First-principles data

Calculations on La4MgAgPb2 (P4/mmm) (1/1 SL) with revTPSS (remark: doubtful: it includes the strain energy of another functional's geometry) yield a ΔE_f of -0.41 eV/atom.
Experimentally, W2B (I4/mcm) has a formation enthalpy of -87 kJ/mol (single crystal). With RPA@r2SCAN, we obtain for W2B (I4/mcm) a ΔE_f of -0.27 eV/atom.
With RPA@PBEsol, we obtain for MnCoFe2 (P4/mmm) (1/1 SL) (remark: doubtful: it includes the strain energy of another functional's geometry) a ΔE_f of 0.06 eV/atom.
Calculations on Pt2Pd2Ni2AlGa (Pmmm) (2 + 2 superlattice) with OFR2 (remark: doubtful: it includes the strain energy of another functional's geometry) yield a ΔE_f of -0.51 eV/atom.
Calculations on CsSnI3 (R3m) with PET-OMat-S (machine-learned potential) yield a ΔE_f of -1.08 eV/atom.
Calculations on FeNiCo6Al4 (Pmmm) (2/2 SL) with PET-OMat-S (machine-learned potential) yield a ΔE_f of -0.37 eV/atom.
Calculations on Ru2Pt3 (R-3m) with DFT-PBEsol yield a ΔE_f of -0.01 eV/atom.
In experiments on CdSiO3 (monoclinic, P21/c), the formation enthalpy is -1189 kJ/mol (298 K). Calculations on CdSiO3 (Pm-3m) with RPA@r2SCAN yield a ΔE_f of -2.07 eV/atom.
With DFT-HSE06, we obtain for MgHfZrPd (P4mm) (remark: doubtful: it includes the strain energy of another functional's geometry) a ΔE_f of -0.48 eV/atom.
Calculations on Hf3Si (Pm-3n) with DFT-HSE06 (remark: doubtful: it includes the strain energy of another functional's geometry) yield a ΔE_f of -0.22 eV/atom.
Calculations on BaSrGaNbO6 (F-43m) (1/1 SL) with DFT-PBEsol yield a ΔE_f of -2.82 eV/atom.
With DFT-PBEsol, we obtain for Sr2Li2BiSbTe6 (P-1) (2/2 SL) a ΔE_f of -0.84 eV/atom.